According to r²SCAN, trigonal palladium germanide Pd25Ge9 (P-3) has a bulk modulus of 170 GPa.
According to r²SCAN, orthorhombic Mn-Ni compound Mn3Ni5 (Cmmm) has a bulk modulus of 168 GPa.